Calculated properties

With DFT-r2SCAN, we obtain for Al migration by the interstitial mechanism in WSi2 [I4/mmm] (remark: not checked against measurements; may not be converged with the cell's size) a solution energy at the highest saddle (against bulk Al) of 6.85 eV.